DFT results

compound  symmetry  system  theory  remark  result
MgPt3Ag2  No. 164  -  HSE06  without LO-TO splitting  maximum zone-center phonon frequency (no LO-TO splitting) 260 1/cm
Mg4Rh3Ni  R-3m  -  PBEsol+DMFT  -  max. long-lived d moment (PM state) 0.137 μB; maximum short-time (τ = 0) d-shell moment 0.972 μB; m*/m_band 1.262
BaZnSi3  No. 119  at the lattice parameters of BaZnAl3  r2SCAN-L  -  calculated band-gap energy 0.00 eV
FeNi4  No. 71  biaxially strained by -1.5% in the (100) plane  r²SCAN  -  distance from Ni to its farthest first-shell neighbor 2.507 Å; out-of-plane strain normal to (100) 1.203 %
Pt5GaP  No. 123  at the lattice parameters of Pt5SnP  HSE06  -  lowest zone-center optical phonon frequency (negative if imaginary) 49.19 1/cm
IrAg2CuAl4  P3m1  -0.8% uniaxial strain along [11-20]  rev-vdW-DF2  -  mean density of states in a window of roughly ±0.2 eV centred on E_F 0.231 states/eV per atom
ZrSSe  No. 156  -  rev-vdW-DF2  -  V/N 23.9 Å^3/atom
Li2ZnGeTe4  No. 121  -  r2SCAN+SOC  -  average electron effective mass 0.25 m_e
Y2Ni2Te  No. 187  -  HSE06  -  calculated band-gap energy 0.00 eV
SrIr2O6  P-31m  +5.4% shear strain between [11-20] and [1-100]  BLYP  -  magnetization M 0.06 μ_B/atom
Ba2SrMg  No. 123  -  PET-MAD-S 1.6 (machine-learned potential)  -  elastic tensor component C44 10.26 GPa; Poisson's ratio ν_H in the Hill approximation 0.210; longitudinal acoustic velocity (polycrystalline average) 2.530 km/s; shear sound speed (polycrystalline) 1.533 km/s; Debye temperature from elastic wave velocities 135.4 K
RhNi2Sn  P4/mmm  -  PBEsol  -  magnetization M 0.11 μ_B/atom
In2BiSbS4  No. 10  -  LDA  -  formation energy per atom -0.40 eV/atom
CdIn4P4Se  No. 160  +1.2% [1-100]/[11-20] shear strain  HSE06  -  mean nearest-neighbour (NN) spacing 2.551 Å; shortest P–neighbor distance in the first coordination shell 2.516 Å; distance from P to its farthest first-shell neighbor 2.577 Å
Cd4As3P5  P2  -  r2SCANh  -  calculated band-gap energy 1.38 eV
Mn2VAl3  No. 123  -  HSE06  -  calculated band-gap energy 0.00 eV